α-quartz silicon dioxide, Tc substitutional on Si (Tc(Si)), charge -1, spin 2, about C2 symmetry, nucleus: Tc with 4 O at 1.93 to 1.97 Å, part of the defect and with the most spin by DD-PBE0 on HSE06 geometries (remark: not checked against measurements) → quadrupole coupling eQVzz/h of ⁹⁹Tc -60.7 MHz
monoclinic zirconium oxide [#14], Tc substitutional on Zr (Tc(Zr)), charge +1, spin 1, about C1 symmetry, nucleus: Tc with 7 O at 1.92 to 2.17 Å, part of the defect and with the most spin by HSE06 (remark: not checked against measurements) → quadrupole coupling eQVzz/h of ⁹⁹Tc -28.0 MHz, field-gradient asymmetry η 0.55
MgO (magnesia), Tc substitutional on Mg (Tc(Mg)), charge +2, spin 3/2, about Oh symmetry, nucleus: Tc with 6 O at 2.02 Å, part of the defect and with the most spin by PBEsol on HSE06 geometries (remark: not checked against measurements) → quadrupole coupling eQVzz/h of ⁹⁹Tc 0.00 MHz
alpha-aluminium oxide, Tc substitutional on Al (Tc(Al)), charge -1, spin 1/2, about C3 symmetry, nucleus: Tc with 6 O at 2.07 to 2.10 Å, part of the defect and with the most spin by HSE06 (remark: not checked against measurements) → quadrupole coupling eQVzz/h of ⁹⁹Tc -48.1 MHz, field-gradient asymmetry η 0.00
baddeleyite-type hafnium dioxide, technetium atom occupying a hafnium lattice site, charge 0, spin 3/2, about C1 symmetry, nucleus: Tc with 6 O at 1.93 to 2.16 Å, part of the defect and with the most spin by DD-PBE0 on HSE06 geometries (remark: not checked against measurements) → quadrupole coupling eQVzz/h of ⁹⁹Tc -9.97 MHz
beta-Ga₂O₃ [C2/m], Tc substitutional on Ga, charge +1, spin 3/2, on the Ga site with 6 O at a mean 2.00 Å, about Cs symmetry, nucleus: Tc with 6 O at 1.97 to 2.05 Å, part of the defect and with the most spin by HSE06 (remark: not checked against measurements) → quadrupole coupling eQVzz/h of ⁹⁹Tc -13.1 MHz, field-gradient asymmetry η 0.23